According to r²SCAN, diffusion of the interstitial F along the (011) twin boundary in MnP-type NiSi (remark: not checked against measurements; some host atoms leave their sites in the lowest form) has a point-defect segregation energy from bulk NiSi (negative if exothermic) of -0.58 eV.